Computed values

r2SCAN meta-GGA run on GaAs in F4̄3m, no. 216, Au on Ga's site at the As core of the 90° Shockley partial, Burgers vector 1/6⟨112⟩, line along ⟨110⟩, glide plane (111), core structure: glide set, with the double-period reconstruction, one defect per 16.0 Å of line (remark: not checked against measurements) finished: (+1/0) transition level above the bulk valence band maximum for the defect in bulk material = 0.02 eV, (0/-1) transition level above the bulk valence band maximum for the defect in bulk material = 0.27 eV, (-1/-2) transition level above the bulk valence band maximum for the defect in bulk material = 0.57 eV
r2SCAN meta-GGA run on SiC in P6₃mc, no. 186, V on Si's site at the Si core of the basal 90° Shockley partial, 4H polytype, Burgers vector 1/3⟨1-100⟩, line along ⟨11-20⟩, glide plane (0001), core structure: glide set, with the single-period reconstruction, one defect per 12.3 Å of line (remark: not checked against measurements) finished: core-site defect level (+1/0) above bulk E_v = 0.80 eV, core-site defect level (0/-1) above bulk E_v = 1.74 eV, (+1/0) transition level above the bulk valence band maximum for the defect in bulk material = 0.98 eV, (0/-1) transition level above the bulk valence band maximum for the defect in bulk material = 1.76 eV